Simulation summary

According to GGA-PBEsol, monoclinic silicon(IV) oxide (C2/c, no. 15) ((010) biaxial strain, ε = -1.6%) (remark: doubtful) has a hole effective mass (harmonic mean over directions) of 2.891 mₑ.
According to GGA-PBE, monoclinic Mg3Hg3Se5S (Cm, no. 8) has a hole effective mass (harmonic mean over directions) of 0.144 mₑ.
According to GGA-PBE, a two-dimensional structure of BiSb5Te9 (uniaxial Δa/a0 = +0.5%, with a the shortest lattice vector) has a hole effective mass (harmonic mean over directions) of 0.595 mₑ, an energy difference ΔE with respect to the unstrained lattice of 0.137 meV/atom and a σ2D (uniaxial, tensile positive) of 0.271 N/m.
At the LAK level, tetragonal MgLa2GeO6 (P4/mmm, no. 123) (remark: doubtful) shows a hole effective mass (harmonic mean over directions) of 1.327 mₑ.
According to DFT-LDA, Pb2ZrTiO6 (P4mm) (-0.5% biaxial strain in the (001) plane) has a hole effective mass (harmonic mean over directions) of 0.483 mₑ, an energy difference ΔE with respect to the unstrained lattice of 0.488 meV/atom and a mean in-plane stress σ∥ (positive = tensile) of -1.044 GPa.
At the GGA-PBEsol level, trigonal ZrSiC2 (P3m1, no. 156) shows a hole effective mass (harmonic mean over directions) of 0.734 mₑ.
According to optB88-vdW, tetragonal Ca2H2ClBr (P4mm, no. 99) has a hole effective mass (harmonic mean over directions) of 0.853 mₑ, a Hill-averaged shear modulus GH of 24.84 GPa, a modulus of elasticity (Hill average) of 61.48 GPa, a c11 of 92.88 GPa and a c12 of 21.91 GPa.
According to GGA-PBEsol, rhombohedral yttrium scandium indium nitride (YSc2InN4) (R-3m, no. 166) (+2% biaxial strain parallel to (10-10), zero out-of-plane strain) has a hole effective mass (harmonic mean over directions) of 0.415 mₑ, an energy difference ΔE with respect to the unstrained lattice of 13.27 meV/atom and a mean in-plane stress σ∥ (positive = tensile) of 8.485 GPa.
According to GGA-PBEsol, KLaZr2O6 (Fm-3m) (remark: doubtful) has a hole effective mass (harmonic mean over directions) of 1.348 mₑ.
According to GGA-PBE, half-Heusler HfNiSn (F-43m) has a hole effective mass (harmonic mean over directions) of 0.551 mₑ.
According to GGA-PBE, monoclinic HfSi5C6 (Pm, no. 6) (remark: doubtful) has a hole effective mass (harmonic mean over directions) of 1.012 mₑ.
At the GGA-PBE level, monoclinic yttrium scandium gallium nitride (YScGa2N4) (Cm, no. 8) (remark: doubtful) shows a hole effective mass (harmonic mean over directions) of 0.598 mₑ.
At the DFT-LDA level, NiO2 (R-3m) shows a hole effective mass (harmonic mean over directions) of 3.685 mₑ.
At the GGA-PBE level, orthorhombic SnC2O6 (C222, no. 21) shows a hole effective mass (harmonic mean over directions) of 2.507 mₑ.
At the DFT-LDA level, Si3Ge3N8 (Pm) shows a hole effective mass (harmonic mean over directions) of 1.209 mₑ.
At the GGA-PBE level, monoclinic lithium metatitanate (C2/c, no. 15) (lattice fixed to that of Li2ZrO3) (remark: doubtful) shows a hole effective mass (harmonic mean over directions) of 1.239 mₑ.
According to revTPSS, a two-dimensional structure of W3MoS7Te (under an in-plane biaxial strain of +1.2%) has a hole effective mass (harmonic mean over directions) of 2.059 mₑ.
According to GGA-PBE, rhombohedral Mg2SiGeO6 (R3, no. 146) has a hole effective mass (harmonic mean over directions) of 2.305 mₑ.
According to GLLB-SC, rhombohedral magnesium zinc oxide (MgZnO2) (R-3m, no. 166) ((0001) biaxial strain, ε = -2%) has a hole effective mass (harmonic mean over directions) of 1.231 mₑ.
According to DFT-LDA, hexagonal indium gallium aluminum nitride (InGaAl2N4) (P-6m2, no. 187) (pressurized to 4 GPa) has a hole effective mass (harmonic mean over directions) of 0.578 mₑ.
According to GGA-PBEsol, rhombohedral cadmium mercury zinc sulfide (CdHgZn3S5) (R3m, no. 160) ((0001) biaxial strain, ε = +0.8%) has a hole effective mass (harmonic mean over directions) of 0.329 mₑ, an energy difference ΔE with respect to the unstrained lattice of 0.831 meV/atom and a mean in-plane stress σ∥ (positive = tensile) of 0.922 GPa.
At the GGA-PBEsol level, orthorhombic cesium copper chloride (CsCu2Cl3) (Cmcm, no. 63) ((001) biaxial strain, ε = -0.8%) shows a hole effective mass (harmonic mean over directions) of 3.051 mₑ, an energy difference ΔE with respect to the unstrained lattice of 0.344 meV/atom and a mean in-plane stress σ∥ (positive = tensile) of -0.121 GPa.
At the GGA-PBEsol level, CdSnO3 (R32) (+2.25% uniaxial strain along [1-100]) (remark: doubtful) shows a hole effective mass (harmonic mean over directions) of 1.647 mₑ.
According to WC, orthorhombic sodium tantalum niobium oxide (Na2TaNbO6) (Pmm2, no. 25) (remark: doubtful) has a hole effective mass (harmonic mean over directions) of 1.579 mₑ.